Calculations on VAu (P2/m) with vdW-DF3-opt1 yield a V/N of 15.0 Å^3/atom.
With DFT (PBEsol), we obtain for BaRbSb (P63/mmc, hexagonal) a G_H of 9.98 GPa, a VRH Young's modulus of 26.00 GPa, a C11 of 43.04 GPa, a C12 of 32.22 GPa, a C13 of 5.43 GPa and a C33 of 35.46 GPa.
With DFT (r2SCAN), we obtain for Cu3YCa2 (P4/mmm, tetragonal) (on the lattice of Ca2YZn3) a ρ(300 K) of 27.8 μΩ·cm.
Calculations on Sn3Si2C3 (Fmm2) with DFT (r2SCAN) yield a V/N of 17.6 Å^3/atom.